Calculated properties

Q: What does PBEsol give for rhombohedral SnGe4 [R3m, no. 160]?
A: The K_0 is 60 GPa.

Q: What does HSE06 give for cubic NbVTa2 [Fm-3m, no. 225]?
A: The K_0 is 198 GPa.

Q: What does PBEsol give for tetragonal BaPdGa3 [I4mm, no. 107]?
A: The K_0 is 67 GPa.

Q: What does PBEsol give for cubic Zr3TiC [Pm-3m, no. 221]?
A: The K_0 is 139 GPa.